[r²SCAN] amorphous InGaZnO₄ with a low mass density of 5.24 g cm⁻³, O atom (bonded to 1 Ga and 2 Zn; 2.72 Å from the defect) at an O vacancy holding one H (charge -1; as H on metal; the missing O was bonded to 2 Ga and 1 Zn; nearest metals Ga at 2.0 Å, Ga at 2.2 Å, In at 2.6 Å, Zn at 2.6 Å and Ga at 3.3 Å) (remark: such values missed their lab check; a learned potential made the glass; it may ionize in a larger cell; metals trap two of the electrons, and in HSE06 such forms are almost never as stable as charge +1): nuclear quadrupole coupling constant C_Q of ¹⁷O = 5.71 MHz, EFG asymmetry parameter η = 0.46